Calculated properties

compound & case & functional & remark & segregation energy from its most stable site in bulk Ru (negative if bound) [eV] \\
\hline
C interstitial solute at the 64° (8 -9 1 12)/(3 2 -5 -18) asymmetric GB in hcp-Ru & site 55 of 106, sorted from most to least stable with an ML potential, 0.8 solute atoms nm⁻² & RPBE & not checked against measurements & -0.65 \\